We ran r²SCAN+rVV10 on Ca/Zr co-doped BaTiO₃ perovskite (2 Ca replacing Ba and 2 Zr replacing Ti per 8 f.u.) (one quasi-random structure, cell and atomic positions fully optimized) (remark: not checked against measurements) and found that its ΔE vs. 0.75 BaTiO₃ (perovskite) + 0.25 CaZrO₃ (perovskite) is 120.5 meV per formula unit.